cubic LiScNiGe (F4̄3m); r²SCAN; E(VB) − E(VB−1) 0.26 eV
orthorhombic C₄H₁₁NO₄ (Pca2₁); r2SCAN+rVV10; E(VB) − E(VB−1) 0.00 eV